Computed values

gas-phase reaction BF3(NH3) → BF3 + NH3 | a collision-limit estimate on r2SCAN-D4//PBE0-D3(BJ) (remark: not checked against measurements) | log10 of the upper-bound first-order rate constant (s⁻¹) in the high-pressure limit at 200 °C: 7.9 | log10 of the upper-bound first-order rate constant (s⁻¹) in the high-pressure limit at 300 °C: 9.6 | log10 of the upper-bound first-order rate constant (s⁻¹) in the high-pressure limit at 400 °C: 10.7
the gas-phase reaction Zr(NH2)(NMe2)3 → Zr(NMe2)3 + NH2 | a collision-limit estimate on CCSD(T)//PBE0-D3(BJ) (remark: not checked against measurements) | log10 of the upper-bound first-order rate constant (s⁻¹) in the high-pressure limit at 200 °C: -28.3 | log10 of the upper-bound first-order rate constant (s⁻¹) in the high-pressure limit at 300 °C: -20.4 | log10 of the upper-bound first-order rate constant (s⁻¹) in the high-pressure limit at 400 °C: -14.9
gas-phase reaction [ZrH4]2 → 2 ZrH4 | a collision-limit estimate on ωB97M(2)//PBE0-D3(BJ) (remark: not checked against measurements) | log10 of the upper-bound first-order rate constant (s⁻¹) in the high-pressure limit at 200 °C: -4.0 | log10 of the upper-bound first-order rate constant (s⁻¹) in the high-pressure limit at 300 °C: -0.4 | log10 of the upper-bound first-order rate constant (s⁻¹) in the high-pressure limit at 400 °C: 2.0
gas-phase reaction TeMe(SiH3) → TeMe + SiH3 | a collision-limit estimate on ωB97M(2)//PBE0-D3(BJ) (remark: not checked against measurements; spin-orbit coupling is treated only roughly) | log10 of the upper-bound first-order rate constant (s⁻¹) in the high-pressure limit at 200 °C: -11.3 | log10 of the upper-bound first-order rate constant (s⁻¹) in the high-pressure limit at 300 °C: -6.3 | log10 of the upper-bound first-order rate constant (s⁻¹) in the high-pressure limit at 400 °C: -2.8
gas-phase reaction Ta(allyl)Cl4 → TaCl4 + allyl | a collision-limit estimate on ωB97M-V//PBE0-D3(BJ) (remark: not checked against measurements) | log10 of the upper-bound first-order rate constant (s⁻¹) in the high-pressure limit at 200 °C: 0.1 | log10 of the upper-bound first-order rate constant (s⁻¹) in the high-pressure limit at 300 °C: 3.4 | log10 of the upper-bound first-order rate constant (s⁻¹) in the high-pressure limit at 400 °C: 5.7
gas-phase reaction Ir(guan)3 → Ir(guan)2 + guan, guan: N,N'-diisopropyl-2-dimethylamidoguanidinato | a collision-limit estimate on ωB97M(2)//PBE0-D3(BJ) (remark: not checked against measurements) | log10 of the upper-bound first-order rate constant (s⁻¹) in the high-pressure limit at 200 °C: -9.5 | log10 of the upper-bound first-order rate constant (s⁻¹) in the high-pressure limit at 300 °C: -3.8 | log10 of the upper-bound first-order rate constant (s⁻¹) in the high-pressure limit at 400 °C: 0.3
gas-phase reaction NbHF4 → NbF4 + H | a collision-limit estimate on ωB97M(2)//PBE0-D3(BJ) (remark: not checked against measurements) | log10 of the upper-bound first-order rate constant (s⁻¹) in the high-pressure limit at 200 °C: -8.7 | log10 of the upper-bound first-order rate constant (s⁻¹) in the high-pressure limit at 300 °C: -4.2 | log10 of the upper-bound first-order rate constant (s⁻¹) in the high-pressure limit at 400 °C: -1.1
gas-phase reaction Ag(NMe2) → Ag + NMe2 | a collision-limit estimate on CCSD(T)//PBE0-D3(BJ) (remark: not checked against measurements) | log10 of the upper-bound first-order rate constant (s⁻¹) in the high-pressure limit at 200 °C: 2.7 | log10 of the upper-bound first-order rate constant (s⁻¹) in the high-pressure limit at 300 °C: 5.1 | log10 of the upper-bound first-order rate constant (s⁻¹) in the high-pressure limit at 400 °C: 6.7
gas-phase reaction GeCl3(Me-amd) → GeCl3 + Me-amd, Me-amd: N,N'-dimethylacetamidinato | a collision-limit estimate on r2SCAN-D4//PBE0-D3(BJ) (remark: not checked against measurements) | log10 of the upper-bound first-order rate constant (s⁻¹) in the high-pressure limit at 200 °C: -12.4 | log10 of the upper-bound first-order rate constant (s⁻¹) in the high-pressure limit at 300 °C: -6.7 | log10 of the upper-bound first-order rate constant (s⁻¹) in the high-pressure limit at 400 °C: -2.7
gas-phase reaction ReCp(CO)2(PMe3) → ReCp(CO)(PMe3) + CO | a collision-limit estimate on CCSD(T)//PBE0-D3(BJ) (remark: not checked against measurements; a ground state's spin is unsure) | log10 of the upper-bound first-order rate constant (s⁻¹) in the high-pressure limit at 200 °C: -14.3 | log10 of the upper-bound first-order rate constant (s⁻¹) in the high-pressure limit at 300 °C: -8.6 | log10 of the upper-bound first-order rate constant (s⁻¹) in the high-pressure limit at 400 °C: -4.6
gas-phase reaction InHCl2 → InCl2 + H | a collision-limit estimate on ωB97M-V//PBE0-D3(BJ) (remark: not checked against measurements) | log10 of the upper-bound first-order rate constant (s⁻¹) in the high-pressure limit at 200 °C: -15.1 | log10 of the upper-bound first-order rate constant (s⁻¹) in the high-pressure limit at 300 °C: -9.6 | log10 of the upper-bound first-order rate constant (s⁻¹) in the high-pressure limit at 400 °C: -5.7
gas-phase reaction ZnMeEt → ZnEt + Me | a collision-limit estimate on CCSD(T)//PBE0-D3(BJ) (remark: not checked against measurements) | log10 of the upper-bound first-order rate constant (s⁻¹) in the high-pressure limit at 200 °C: -16.8 | log10 of the upper-bound first-order rate constant (s⁻¹) in the high-pressure limit at 300 °C: -10.7 | log10 of the upper-bound first-order rate constant (s⁻¹) in the high-pressure limit at 400 °C: -6.5
gas-phase reaction BMe3(PMe3) → BMe3 + PMe3 | a collision-limit estimate on ωB97M-V//PBE0-D3(BJ) (remark: not checked against measurements) | log10 of the upper-bound first-order rate constant (s⁻¹) in the high-pressure limit at 200 °C: 12.0
gas-phase reaction Ta(CF3)Cl4 → Ta(CF3)Cl3 + Cl | a collision-limit estimate on ωB97M-V//PBE0-D3(BJ) (remark: not checked against measurements) | log10 of the upper-bound first-order rate constant (s⁻¹) in the high-pressure limit at 200 °C: -21.5 | log10 of the upper-bound first-order rate constant (s⁻¹) in the high-pressure limit at 300 °C: -14.8 | log10 of the upper-bound first-order rate constant (s⁻¹) in the high-pressure limit at 400 °C: -10.1
gas-phase reaction Ti(SiH3)(OMe)3 → Ti(SiH3)(OMe)2 + OMe | a collision-limit estimate on PBE0-D3(BJ) (remark: not checked against measurements) | log10 of the upper-bound first-order rate constant (s⁻¹) in the high-pressure limit at 200 °C: -25.0 | log10 of the upper-bound first-order rate constant (s⁻¹) in the high-pressure limit at 300 °C: -17.1 | log10 of the upper-bound first-order rate constant (s⁻¹) in the high-pressure limit at 400 °C: -11.6
gas-phase reaction Te(vinyl)Cl → TeCl + vinyl | a collision-limit estimate on ωB97M-V//PBE0-D3(BJ) (remark: not checked against measurements; spin-orbit coupling is treated only roughly) | log10 of the upper-bound first-order rate constant (s⁻¹) in the high-pressure limit at 200 °C: -9.6 | log10 of the upper-bound first-order rate constant (s⁻¹) in the high-pressure limit at 300 °C: -4.8 | log10 of the upper-bound first-order rate constant (s⁻¹) in the high-pressure limit at 400 °C: -1.4
gas-phase reaction BMe2(OtBu) → BMe(OtBu) + Me | a collision-limit estimate on ωB97M-V//PBE0-D3(BJ) (remark: not checked against measurements) | log10 of the upper-bound first-order rate constant (s⁻¹) in the high-pressure limit at 200 °C: -28.1 | log10 of the upper-bound first-order rate constant (s⁻¹) in the high-pressure limit at 300 °C: -19.9 | log10 of the upper-bound first-order rate constant (s⁻¹) in the high-pressure limit at 400 °C: -14.2
gas-phase reaction Ni(CO)3(SMe2) → Ni(CO)2(SMe2) + CO | a collision-limit estimate on ωB97M(2)//PBE0-D3(BJ) (remark: not checked against measurements) | log10 of the upper-bound first-order rate constant (s⁻¹) in the high-pressure limit at 200 °C: 1.9 | log10 of the upper-bound first-order rate constant (s⁻¹) in the high-pressure limit at 300 °C: 4.7 | log10 of the upper-bound first-order rate constant (s⁻¹) in the high-pressure limit at 400 °C: 6.6
gas-phase reaction B(OMe)3 → B(OMe)2 + OMe | a collision-limit estimate on CCSD(T)//PBE0-D3(BJ) (remark: not checked against measurements) | log10 of the upper-bound first-order rate constant (s⁻¹) in the high-pressure limit at 200 °C: -42.9 | log10 of the upper-bound first-order rate constant (s⁻¹) in the high-pressure limit at 300 °C: -31.9 | log10 of the upper-bound first-order rate constant (s⁻¹) in the high-pressure limit at 400 °C: -24.3
the gas-phase reaction CH3I → CH2I + H | a collision-limit estimate on CCSD(T)//PBE0-D3(BJ) (remark: not checked against measurements) | log10 of the upper-bound first-order rate constant (s⁻¹) in the high-pressure limit at 200 °C: -29.2 | log10 of the upper-bound first-order rate constant (s⁻¹) in the high-pressure limit at 300 °C: -21.0 | log10 of the upper-bound first-order rate constant (s⁻¹) in the high-pressure limit at 400 °C: -15.3
gas-phase reaction [BiCl3]2 → 2 BiCl3 | a collision-limit estimate on ωB97M(2)//PBE0-D3(BJ) (remark: not checked against measurements) | log10 of the upper-bound first-order rate constant (s⁻¹) in the high-pressure limit at 200 °C: 12.5
the gas-phase reaction BMe2I → BMeI + Me | a collision-limit estimate on ωB97M-V//PBE0-D3(BJ) (remark: not checked against measurements) | log10 of the upper-bound first-order rate constant (s⁻¹) in the high-pressure limit at 200 °C: -30.2 | log10 of the upper-bound first-order rate constant (s⁻¹) in the high-pressure limit at 300 °C: -21.7 | log10 of the upper-bound first-order rate constant (s⁻¹) in the high-pressure limit at 400 °C: -15.7
the gas-phase reaction WCp2H2 → WCp2H + H | a collision-limit estimate on PBE0-D3(BJ) (remark: not checked against measurements) | log10 of the upper-bound first-order rate constant (s⁻¹) in the high-pressure limit at 200 °C: -15.9 | log10 of the upper-bound first-order rate constant (s⁻¹) in the high-pressure limit at 300 °C: -10.1 | log10 of the upper-bound first-order rate constant (s⁻¹) in the high-pressure limit at 400 °C: -6.1
the gas-phase reaction Hf(MeCp)2Me(OMe) → Hf(MeCp)2(OMe) + Me | a collision-limit estimate on ωB97M-V//PBE0-D3(BJ) (remark: not checked against measurements) | log10 of the upper-bound first-order rate constant (s⁻¹) in the high-pressure limit at 200 °C: -12.1 | log10 of the upper-bound first-order rate constant (s⁻¹) in the high-pressure limit at 300 °C: -6.8 | log10 of the upper-bound first-order rate constant (s⁻¹) in the high-pressure limit at 400 °C: -3.1